Within PBEsol, neutral antisite strontium on the lanthanum sublattice in trigonal Sr₂Ca₄La in P3m1 (28-site supercell) is found to have a near-Fermi-level density of states (DOS, window half-width ≈ 0.4 eV) of 1.432 states/eV per atom. Within BEEF-vdW, monoclinic Sc₅Ti₃As₈ in Cm is found to have a near-Fermi-level density of states (DOS, window half-width ≈ 0.4 eV) of 0.475 states/eV per atom. A neutral O interstitial in Cs3IrF6 in C2/m (30-atom cell, from the pure elements) was studied in HSE06 (remark: doubtful: it includes the strain energy of another functional's geometry), where its formation enthalpy equals 0.14 eV. Within MACE-MPA-0 (machine-learned potential), magnesium on the zinc site in rhombohedral Sr₃ZnPtO₆ in R-3c (1 in every 4 substituted) is found to have a substitution energy E_sub of -2.61 eV. Within HISS, the (11-20) surface of Rb2KAt3 in P-3m1 (10.4 Å film) is found to have an E_vac − E_CBM of 2.03 eV. Mercury on the sodium site in monoclinic CsKNa₂Te₂ in C2/m (1 in every 8 substituted) was studied in N12 (remark: doubtful: the moment doesn't fit the electron count, so bands are partly filled on this k-mesh), where its M_tot per cell equals 0.555 μ_B and its largest atomic spin magnetic moment equals 0.093 μ_B. tetragonal Sr₂Pd (101) in I4/mcm (5.1 Å thick) was studied in HSE06 (remark: doubtful: it includes the strain energy of another functional's geometry), where its specific surface energy equals 0.41 J/m^2. Within r²SCAN+rVV10, lead on the niobium site in L12 NbRu₃ in Pm-3m (1 in every 8 substituted) is found to have a near-Fermi-level density of states (DOS, window half-width ≈ 0.4 eV) of 1.078 states/eV per atom. Within HSE06, a (0001) film of V2Ru (about 13 Å thick ({111} on the underlying cubic axes), with Nb for the outermost V) is found to have a near-Fermi-level density of states (DOS, window half-width ≈ 0.2 eV) of 0.548 states/eV per atom. Within r²SCAN+D3(BJ), a sheet of monoclinic GaCl (gallium monochloride) in C2/m (1 ML) is found to have an average electron effective mass of 0.10 m_0. Within HSE06, cubic LaN₂ in Fm-3m is found to have a near-Fermi-level density of states (DOS, window half-width ≈ 0.2 eV) of 1.090 states/eV per atom and a mean Fermi speed of 3.934 10⁵ m/s. A neutral mercury vacancy (site 3 of 7) in monoclinic Hg₇SeTe₆ in Cm (42-atom supercell, elemental reference states) was studied in PBEsol, where its formation enthalpy equals 1.44 eV. Within LDA, Sn substituting for V (7-fold site) in V5S4 in I4/m (1 in 15) is found to have a near-Fermi-level density of states (DOS, window half-width ≈ 0.4 eV) of 0.743 states/eV per atom. trigonal Al₄N₂PAs (11-20) in P3m1 (5.3 Å thick) was studied in HSE06 (remark: doubtful: it includes the strain energy of another functional's geometry), where its specific surface energy equals 0.61 J/m^2. A sheet of monoclinic Ga₆Te₄SeS in Cm (1 ML) was studied in rVV10, where its calculated band gap equals 1.36 eV. Within PBEsol, triclinic Au₅Ag₂In₆Sb₂ in P1 is found to have a lattice parameter a of 4.529 Å, a lattice constant b of 6.615 Å and a cell parameter along the c axis of 12.18 Å. Within HSE06, trigonal WMoAl₂N₄ in P3m1 is found to have a calculated band gap of 0.00 eV. Rhodium on the platinum site in fct CoPt (1 in every 16 substituted) was studied in PBEsol, where its lattice parameter a equals 2.654 Å, its cell parameter along the c axis equals 3.667 Å, its mean dopant–neighbour distance over the 12 closest atoms equals 2.617 Å and its atomic volume change ΔΩ/Ω0 equals -0.323 %. monoclinic CrPd₂Au₆ (010) in C2/m (4.0 Å thick) was studied in PBEsol+DMFT (remark: not the ground state), where its largest paramagnetic-state d-shell local moment at long times equals 4.691 μ_B and its max. d-shell μ_inst equals 4.726 μ_B. Within optPBE-vdW, monoclinic TiTa₂Te₄ (110) in C2/m (6.9 Å thick) is found to have a near-Fermi-level density of states (DOS, window half-width ≈ 0.2 eV) of 0.667 states/eV per atom, a spin polarization P close to the Fermi level of 17.84 % and a largest atomic spin magnetic moment of 0.718 μ_B. Within r2SCAN, tellurium on the antimony site in rhombohedral LaZnSbS in R-3m (1 in every 8 substituted) is found to have a substitution energy E_sub of -0.37 eV. Sc6RuSe2 in P-62m was studied in PBEsol, where its average volume per atom equals 19.3 Å^3/atom. The (101) surface of CaNi4Sn2 in I4/mcm (10.9 Å film) was studied in HSEsol (remark: doubtful: it includes the strain energy of another functional's geometry), where its specific surface energy equals 1.50 J/m^2. Within r2SCAN, Zn substituting for Pd in RhCoPd2As2 in P-4m2 (1 in 8) is found to have a lattice parameter a of 3.817 Å, a cell parameter along the c axis of 6.068 Å, a mean distance between the dopant and the closest atom of 2.469 Å and an atomic volume change ΔΩ/Ω0 of 0.516 %.